Computed values

Q: What does r²SCAN give for KTa₅O₁₃ (Pbcm, orthorhombic)?
A: The K 3p orbital occupancy per atom is 6.0, the K 3p-band center vs. VBM (occupied states) is -10.96 eV, the Ta 5d orbital occupancy per atom is 2.3, the Ta 5d-band center vs. VBM (occupied states) is -3.64 eV, the O 2p orbital occupancy per atom is 4.9 and the O 2p-band center vs. VBM (occupied states) is -2.32 eV.